Simulation summary

With LDA, we obtain for YMnPtP2 in I-4m2, No. 119 a density of states within about 0.2 eV of the Fermi energy of 0.511 states/eV per atom. With HSE06, we obtain for Ni5In2 in Cccm, No. 66 (-1.5% equibiaxial strain in (001)) a calculated VBM–CBM gap of 0.0 eV. With LDA, we obtain for NbMo in Cmmm, No. 65 a mean atomic volume of 16 Å^3/atom. With r2SCAN+rVV10, we obtain for Hf2ZrS3Te3 in P3m1 an a of 3.788 Å, a lattice constant c of 19.15 Å, a ρ_calc of 6.472 g/cc and a mean NN distance of 2.699 Å. With PET-OMat-S (machine-learned potential), we obtain for Y6ScInN8 in P2/m a mean atomic volume of 14 Å^3/atom. With MACE-MPA-0 (machine-learned potential), we obtain for MgLa2CoAu in P4/mmm, No. 123 a formation energy per atom of -0.3 eV/atom. Calculations on C5H5BO4 in P21/c (-2.4% biaxial strain in the (001) plane) with evGW0@r2SCAN yield a calculated VBM–CBM gap of 5.4 eV. Calculations on Ni2AgSn6 in C2/m, No. 12 (+1.5% equibiaxial strain in (001)) with PET-MAD-S 1.6 (machine-learned potential) yield an E_strained − E_unstrained of 2.069 meV atom⁻¹ and an average in-plane stress (tensile positive) of 1.010 GPa. Calculations on NbMn8Ru3 in P3m1, No. 156 with HSEsol yield a density of states within about 0.4 eV of the Fermi energy of 0.735 states/eV per atom. With LDA, we obtain for TaCo4Cu in F-43m, No. 216 a density of states within about 0.2 eV of the Fermi energy of 1.418 states/eV per atom, a spin polarization near the Fermi level of -37.43 % and a maximum local spin moment of 0.338 Bohr magnetons. With PBEsol, we obtain for Ga5Sb3Se3 in Pmm2, No. 25 a mean atomic volume of 28 Å^3/atom. Calculations on Nb2VPd12 in I4/m, No. 87 with SevenNet-0 (machine-learned potential) yield a mean atomic volume of 15 Å^3/atom. With r2SCAN, we obtain for Cu2MnGa in Fm-3m, No. 225 a density of states within about 0.2 eV of the Fermi energy of 0.303 states/eV per atom, an average electron speed at the Fermi level of 8.406 10⁵ m/s, a spin polarization near the Fermi level of -10.30 %, a Voigt–Reuss–Hill shear modulus of 38.45 GPa, a polycrystalline Young's modulus (Hill) of 104.8 GPa and a stiffness matrix element C11 of 136.6 GPa. Calculations on In3PAsSb in P3m1, No. 156 with PBEsol yield a mean atomic volume of 29 Å^3/atom. With r2SCAN, we obtain for Zr2Ru6C in Fm-3m, No. 225 a formation energy per atom of -0.4 eV/atom. With rev-vdW-DF2, we obtain for VCu in Pm-3m (on the lattice of VRu) a density of states within about 0.2 eV of the Fermi energy of 1.123 states/eV per atom, an average electron speed at the Fermi level of 2.095 10⁵ m/s, a stiffness matrix element C11 of 136.9 GPa, a stiffness matrix element C12 of 142.6 GPa and a stiffness matrix element C44 of 73.09 GPa. With r2SCAN, we obtain for ordered MgSi0.25Ge0.75P0.5As1.5 in P1, No. 1 (-1.5% uniaxial strain parallel to [001]) an a of 6.872 Å, a lattice parameter b of 6.911 Å, a lattice constant c of 8.213 Å, a ρ_calc of 3.776 g/cc, a mean NN distance of 2.398 Å and a shortest As–neighbor distance in the first coordination shell of 2.359 Å. Calculations on BePb3S4 in R-3m with r2SCAN yield an a of 3.946 Å, a lattice constant c of 40.51 Å, a ρ_calc of 6.921 g/cc and a mean NN distance of 2.790 Å. With r2SCAN, we obtain for ordered TiW0.5Mo0.5Co4 in P3m1, No. 156 (remark: doubtful) a magnetic moment of 0.9 μB/atom. With LDA, we obtain for V2O5 in I4/mmm, No. 139 (at the lattice parameters of Nb2O5) a magnetic moment of 0.0 μB/atom. Calculations on Cr3NbHf2N6 in P3m1, No. 156 (under an applied pressure of 2.5 GPa) with PBEsol+DMFT yield a largest persistent d-electron local moment in the paramagnet of 2.450 Bohr magnetons and a maximum equal-time d-shell moment of 2.782 Bohr magnetons. With r2SCAN+rVV10, we obtain for SrAsH in R3m, No. 160 (+1.5% equibiaxial strain in (0001)) a strong-absorption edge at α = 10 × 10⁴ cm⁻¹ of 2.187 eV, a 589 nm reflectivity of 29.32 %, a refractive index at 589 nm of 3.333, a k at 589 nm of 0.296, a refractive index at 193 nm of 1.808 and a k at 193 nm of 1.871. Calculations on TaNi2Si2 in I4/mmm, No. 139 with SevenNet-l3i5 (machine-learned potential) yield a softest optical mode frequency at q = 0 (negative if unstable) of 107.7 cm^-1. With LAK, we obtain for Au3PO4 in P-43m, No. 215 a density of states within about 0.2 eV of the Fermi energy of 0.222 states/eV per atom.